K4V2O7 (C2/m); hybrid DFT (HSE06); calculated VBM–CBM gap 5.07 eV
Cs2GeF6 (Fm-3m); hybrid DFT (HSE06); calculated VBM–CBM gap 8.75 eV
Pd5Ag2Te (I4mm); DFT (r2SCAN); calculated VBM–CBM gap 0.00 eV
HoErAg2Se4 (Cmm2); hybrid DFT (HSE06) (remark: 4f levels left out); calculated VBM–CBM gap 1.84 eV
Ca5PtAg4 (P4/mmm); DFT (r2SCAN); calculated VBM–CBM gap 0.00 eV
RaU2O7 (I41/amd); hybrid DFT (HSE06); calculated VBM–CBM gap 4.06 eV
NiAl2O4 (Cm); r2SCAN+U; calculated VBM–CBM gap 3.04 eV [measured: NiAl2O4 (spinel, Fd-3m): optical gap 3.34 eV (ceramic, 298 K, UV-Vis absorption)]
Ba8Ni2Ag (C2/m); DFT (r2SCAN); calculated VBM–CBM gap 0.00 eV
Er3Ir4Ge13 (Pm-3n); DFT (r2SCAN) (remark: 4f levels left out); calculated VBM–CBM gap 0.00 eV
EuFeOsP2 (I-4m2); hybrid DFT (HSE06); calculated VBM–CBM gap 0.00 eV
Ta2MoSe4S2 (P3m1); hybrid DFT (HSE06); calculated VBM–CBM gap 0.00 eV
CaPdAu2 (P4/mmm); hybrid DFT (HSE06); calculated VBM–CBM gap 0.00 eV
AgRh5Se8 (F-43m); hybrid DFT (HSE06); calculated VBM–CBM gap 0.00 eV
K3ErY2O6 (C2/m); hybrid DFT (HSE06) (remark: 4f levels left out); calculated VBM–CBM gap 5.62 eV
Pb2SnAs2S6 (P-3); hybrid DFT (HSE06); calculated VBM–CBM gap 1.28 eV
AgZrCl6 (C2/m); r2SCAN+rVV10; calculated VBM–CBM gap 0.62 eV
SrMgPd2In4 (Amm2); DFT (r2SCAN); calculated VBM–CBM gap 0.00 eV
CoBe3 (I4/mmm); DFT (r2SCAN); calculated VBM–CBM gap 0.00 eV
Na2MgGeBr6 (R3); hybrid DFT (HSE06); calculated VBM–CBM gap 3.94 eV
Pa2OsSi2 (Immm); DFT (r2SCAN); calculated VBM–CBM gap 0.00 eV
CuZn2SbSe4 (I-42m); hybrid DFT (HSE06); calculated VBM–CBM gap 0.96 eV
SrIn2P2 (R-3m); hybrid DFT (HSE06); calculated VBM–CBM gap 0.93 eV
RbB3H8 (Cmcm); hybrid DFT (HSE06); calculated VBM–CBM gap 7.12 eV
KFeNp2S4 (Cmcm); hybrid DFT (HSE06); calculated VBM–CBM gap 0.85 eV